Calculated properties

## SrFeN2 [Cmce, #64]
PBEsol+DMFT results
largest lasting moment of a d shell in the paramagnet: 0.632 μB
largest instantaneous moment of a d shell: 1.972 μB
mass enhancement of the quasiparticles: 1.607

## UFe8Al4 [C2/m, #12], point defect Al_Fe^× (site 1 of 2), calculated in a cell of 26 atoms
PBEsol results
remark: doubtful
mean outward shift of the defect site's first shell of neighbours: 0.047 Å
largest shift of a host atom: 0.338 Å

## Sb6SSe3Te5 [P1, #1], point defect V_Se^× (site 2 of 3), 30-atom supercell, referenced to the pure elements
TM results
remark: doubtful: it includes the strain energy of another functional's geometry
formation energy: 1.4 eV

## Ac4CoCl5 [Immm, #71]
PBEsol results
theoretical band gap: 0.0 eV

## Pt3Si [C2/m, #12], point defect Sn_Si, 1 out of 8
PBEsol results
density of states within about 0.4 eV of the Fermi level: 0.342 states/eV per atom

## AgAl6 [I4/mmm, #139]
HSEsol results
density of states within about 0.4 eV of the Fermi level: 0.274 states/eV per atom

## Ti6WIr5 [Cmmm, #65], point defect V_Ir^× (site 2 of 3), calculated in a cell of 36 atoms
PBEsol results
density of states within about 0.4 eV of the Fermi level: 0.768 states/eV per atom

## ordered Hf0.5Ti0.5N [P6_3/mmc, #194], (11-20) face, 6.1 Å thick film
HSE12 results
remark: doubtful: it includes the strain energy of another functional's geometry
surface energy: 2.7 J/m²

## Ca5MgGa2 [Fmmm], Cd substituting for Ca (14-fold site), 1 in 20
PBEsol results
density of states within about 0.4 eV of the Fermi level: 0.849 states/eV per atom

## CrNi2 [I4/mmm], neutral Ni vacancy, 27-atom cell
HSE12 results
density of states within about 0.4 eV of the Fermi level: 0.614 states/eV per atom

## BaCuCrAs2 [I-4m2, #119], point defect Cr_As^×, calculated in a cell of 25 atoms
r2SCAN results
mean outward shift of the defect site's first shell of neighbours: -0.214 Å
largest shift of a host atom: 0.344 Å

## Eu3B2O6 [R-3c, #167], point defect Si_B, 1 out of 8
r2SCAN results
net spin moment of the cell: 83 μB
largest spin moment on one atom: 6.765 μB